Simulation summary

Ca1 Mg1 O4 [P2_1/c] by HSE06 hybrid DFT => mean interatomic distance between magnesium and its 6 nearest neighbouring atoms 2.115 Å, mean interatomic distance between calcium and its 6 nearest neighbouring atoms 2.340 Å
Ca1 Mg3 Mo4 O16 [C2] by r2SCAN meta-GGA => mean interatomic distance between magnesium and its 6 nearest neighbouring atoms 2.125 Å, mean interatomic distance between calcium and its 6 nearest neighbouring atoms 2.276 Å
Mg2ZnV2O8 [C2/m] by HSE06 hybrid DFT => mean interatomic distance between magnesium and its 6 nearest neighbouring atoms 2.103 Å, mean interatomic distance between zinc and its 6 nearest neighbouring atoms 2.119 Å
ordered Mg0.5Cd0.5S0.75Se0.25 [Pmmm] by r2SCAN meta-GGA => mean interatomic distance between magnesium and its 6 nearest neighbouring atoms 2.708 Å
Ca1 Cl8 Mg1 Sr2 [Immm] by HSE06 hybrid DFT => mean interatomic distance between magnesium and its 6 nearest neighbouring atoms 2.562 Å